{"formula": "rubidium copper zirconium sulfide (Rb2Cu2ZrS4)", "sg": "No. 12", "case": "(010)-oriented surface, 3.8 Å thick", "xc": "hybrid DFT (HSE06)", "E_vac − E_CBM [eV]": 1.56}
{"formula": "CrCdO6I", "sg": "P312", "case": "(11-20) surface, 5.1 Å film", "xc": "DFT (r2SCAN)", "remark": "not the ground state", "E_vac − E_CBM [eV]": 5.20}